Simulation summary

Al<sub>2</sub>O<sub>3</sub> (amorphous, 7.2 surface OH per nm²), surface Al atom (bonded to 5 O, and to N of the adsorbate; 1.9 Å below the adsorbate-free surface's top heavy atom) beside intact adsorbed benzotriazole, coverage 0.90 × 10¹⁴ cm⁻² | r2SCAN ΔSCF on r2SCAN+rVV10 geometries (remark: its lab check passed, but had no case like this; one small patch, and a learned potential made the glass; the surface is metastable, as it has a lower form) | E<sub>B</sub>(Al 2p3/2) − E<sub>B</sub>(substrate Al 2p3/2): 0.53 eV | Al 2p3/2 initial-state shift vs. the substrate line: 0.52 eV | final-state contribution to the Al 2p3/2 core-level shift relative to the substrate peak: 0.01 eV